Simulation summary

[MACE-MPA-0 (machine-learned potential)] C3GeSi4 [No. 215]: maximum phonon frequency at Γ (simulation cell) = 585.8 cm⁻¹, energy relative to the composition-weighted average of SiGe and SiC in their F-43m forms = 354.6 meV per atom
[PBE] HfSe6Sr, neutral vacancy on the Se sublattice (4-fold site) in a sheet, 32-atom cell: thickness t measured between outermost atomic centres = 8.957 Å, average outward movement of the atoms coordinating the defect site = 0.068 Å, maximum host-atom displacement = 0.147 Å
[PBE] Pb3S2Se [P-3m1], (11-20) surface, 8.4 Å film: ionization potential (IP) = 4.57 eV
[PW91] CGe5 [No. 119], neutral vacancy on the Ge sublattice (site 2 of 3), 30-atom cell: electronic density of states near the Fermi level (within about 0.4 eV) = 0.127 states/eV per atom